crystal, symmetry, functional, result
Zr2Pt9Sb, P4/mmm, r²SCAN, Zr-4d N(EF) per eV per Zr atom 0.20; Pt-5d N(EF) per eV per Pt atom 0.22; Sb-5s N(EF) per eV per Sb atom 0.043; Sb-5p N(EF) per eV per Sb atom 0.87
SrCr2P2, I4/mmm, r²SCAN, Sr-4d N(EF) per eV per Sr atom 0.12; Cr-3d N(EF) per eV per Cr atom 0.76; P-3p N(EF) per eV per P atom 0.24
GaCrSnO6, P4_2nm, r²SCAN+U, Ga-4s N(EF) per eV per Ga atom 0.00; Ga-4p N(EF) per eV per Ga atom 0.004; Cr-3d N(EF) per eV per Cr atom 0.11; Sn-5s N(EF) per eV per Sn atom 0.00; Sn-5p N(EF) per eV per Sn atom 0.005; O-2p N(EF) per eV per O atom 0.020
ordered Mg1.5Zn1.5Al4, Immm, r²SCAN, Zn-3d N(EF) per eV per Zn atom 0.012; Al-3p N(EF) per eV per Al atom 0.28
Sr2Pt6SiAs, R-3m, r²SCAN, Sr-4d N(EF) per eV per Sr atom 0.21; Pt-5d N(EF) per eV per Pt atom 0.26; Si-3p N(EF) per eV per Si atom 0.33; As-4s N(EF) per eV per As atom 0.068; As-4p N(EF) per eV per As atom 0.15
Mg2ScHf3N6, C2/m, r²SCAN, Sc-3d N(EF) per eV per Sc atom 0.32; Hf-5d N(EF) per eV per Hf atom 0.24; N-2p N(EF) per eV per N atom 0.045
InSn5, P-1, r²SCAN, In-5s N(EF) per eV per In atom 0.084; In-5p N(EF) per eV per In atom 0.29; Sn-5s N(EF) per eV per Sn atom 0.072; Sn-5p N(EF) per eV per Sn atom 0.37
RaInSb, Pnma, r²SCAN+rVV10, Ra-6d N(EF) per eV per Ra atom 0.023; In-5s N(EF) per eV per In atom 0.030; In-5p N(EF) per eV per In atom 0.050; Sb-5s N(EF) per eV per Sb atom 0.003; Sb-5p N(EF) per eV per Sb atom 0.051